crystal; symmetry; system; theory; remark; result
K4PbF6; R-3c; neutral K vacancy (8-fold site), 44-atom cell; CAM-B3LYP; doubtful: the cell's symmetry or starting geometry may have kept it from a lower structure; "calculated gap between filled and empty levels 0.889 eV; largest spin moment on one atom 0.120 μB"
GaIn5NAs5; P1, No. 1; -; r2SCAN-L; -; calculated gap between filled and empty levels 0.000 eV
PdSe2; Pa-3; Be substituting for Pd, 1 in 8; DFT (PBEsol); -; calculated gap between filled and empty levels 0.000 eV
GaIn2Sb3; Cm, No. 8; -; DFT (PBEsol); -; calculated gap between filled and empty levels 0.000 eV